Calculated properties

r2SCAN+rVV10 predicts that the reaction Al* + 3 F* + 3 Sn(acac)2(g) → Al vacancy + Al(acac)3(g) + 3 SnF(acac)(g) at a top Al atom (originally bonded to 3 O and 3 F) on fluorine-passivated α-Al2O3(0001) with 15.3 fluorine atoms per nm² (cell area 1.37 nm²) (remark: this method missed its lab check on which materials etch) has an overall reaction energy per atom removed of 2.96 eV.